{"formula": "rhombohedral Cd₂HgZn₂S₅", "sg": "R3m", "case": "Ag_Zn defect (site 2 of 2), 1 in every 8 substituted", "xc": "r²SCAN", "remark": "doubtful", "net spin moment of the cell [μB]": 0.476, "largest spin moment on one atom [μB]": 0.088}
{"formula": "MgCdZn2S4", "sg": "P3m1", "xc": "PBEsol", "static dielectric constant": 8.7}
{"formula": "trigonal InGaSb₂ (112̄0)", "sg": "P3m1", "case": "8.9 Å thin film", "lab value": "bulk Ga0.5In0.5Sb (alloy, F-43m): band gap 0.43 eV", "xc": "PW91", "calculated smallest direct gap [eV]": 1.123}
{"formula": "hexagonal trisodium antimonide", "sg": "P6₃/mmc", "lab value": "a = 5.37 Å (hP8), density 2.67 g/cm³ (hexagonal, calculated from crystal structure)", "xc": "PBEsol", "lattice constant a [Å]": 5.308, "lattice constant c [Å]": 9.437, "density [g/cm³]": 2.751, "mean distance to the nearest neighbour [Å]": 3.102, "shortest distance between two atoms [Å]": 3.065}